{"compound": "tetragonal Cd₅OS₄(100)", "space_group": "I4̄m2", "system": "6.1 Å thick film", "method": "r2SCAN+D3(BJ)", "remark": "doubtful: the cells may differ in a second way, such as a distortion that only some of them made, so their differences needn't come from the stated change", "ionization potential (IP) [eV]": 5.7}
{"compound": "tetragonal Ca₂Cu₃ZnGe₄", "space_group": "P4̄m2", "system": "neutral V_Ge (site 3 of 3), 30-atom supercell", "method": "r2SCAN+D3(BJ)", "N(E) within ~0.4 eV of EF [states/eV per atom]": 0.363}
{"compound": "Nb₂CP MAX phase", "system": "neutral V_Nb, 32-atom supercell", "method": "DFT (LDA)", "N(E) within ~0.4 eV of EF [states/eV per atom]": 0.286}
{"compound": "YMoO3", "space_group": "Pnma", "system": "(001) surface, 10.4 Å film", "method": "DFT (r2SCAN)", "remark": "not the ground state", "magnetization M [μB/atom]": 0.6}
{"compound": "InSbSTe2", "space_group": "P1", "system": "neutral Te vacancy (site 2 of 4), 30-atom cell", "method": "DFT (LDA)", "calculated largest gap near EF [eV]": 0.307, "calculated energy gap between occupied and unoccupied states [eV]": 0.307}
{"compound": "monoclinic V₁₁Ru", "space_group": "C2/m", "system": "Hf_V (site 3 of 5), 1 out of 22", "method": "DFT (r2SCAN)", "N(E) within ~0.4 eV of EF [states/eV per atom]": 1.263}
{"compound": "In3Ga3P4As2", "space_group": "P1", "system": "Ge substituting for As (site 1 of 2), 1 in 6", "method": "DFT-PBEsol", "substitution energy E_sub [eV]": 1.2}
{"compound": "tetragonal HfCoAl₂", "space_group": "P4/mmm", "system": "neutral V_Co, relative to the pure elements, supercell of 32 atoms", "method": "DFT (r2SCAN)", "remark": "doubtful", "formation energy [eV]": 1.1}
{"compound": "PdSeO₃", "system": "neutral Pd_Se in a sheet, 40-atom supercell", "method": "hybrid DFT (HSE06)", "calculated largest gap near EF [eV]": 1.518, "calculated energy gap between occupied and unoccupied states [eV]": 1.518}
{"compound": "HfMn4Ga", "space_group": "F-43m", "system": "neutral Hf vacancy, 24-atom cell, from the pure elements", "method": "hybrid DFT (HSE06)", "remark": "doubtful: it includes the strain energy of another functional's geometry", "formation energy [eV]": 2.2}
{"compound": "Hg2ZnSTe2", "space_group": "P3m1", "method": "DFT (r2SCAN)", "length of lattice vector a [angstrom]": 4.391, "lattice constant c [angstrom]": 10.74, "mass per unit volume [g/cm^3]": 6.982, "⟨dNN⟩ [angstrom]": 2.590, "minimum interatomic distance [angstrom]": 2.313}
{"compound": "NbRh5", "system": "(100) film, about 8 Å thick, with Ta for the outermost Nb", "method": "DFT (r2SCAN)", "WF [eV]": 4.8}
{"compound": "rhombohedral MgAl₁₀O₁₆", "space_group": "R3m", "system": "N_O (site 1 of 8), 1 out of 16", "method": "PBEsol+SOC", "total spin moment per cell [Bohr magnetons]": 0.998, "largest atomic spin magnetic moment [Bohr magnetons]": 0.426, "largest magnitude of the atomic orbital moment μL [Bohr magnetons]": 0.001}
{"compound": "tetragonal LaScTiIr₂", "space_group": "I4̄m2", "method": "hybrid DFT (HSE06)", "N(E) within ~0.4 eV of EF [states/eV per atom]": 0.729}
{"compound": "Sc₆MnAs₂", "system": "(101̄0)-oriented slab, approximately 12 Å thick, indexed in the ordered unit cell, with La on the outermost Sc sites", "method": "PBEsol+DMFT", "long-time d-shell moment in the paramagnet (maximum over sites) [Bohr magnetons]": 0.223, "highest instantaneous on-site magnetic moment of the d electrons [Bohr magnetons]": 2.066, "mass enhancement factor": 1.043}
{"compound": "tetragonal Pt₆PdSn", "space_group": "P4/mmm", "system": "neutral Sn_Pd, relative to the pure elements, supercell of 32 atoms", "method": "DFT (r2SCAN)", "remark": "doubtful", "formation energy [eV]": -1.1}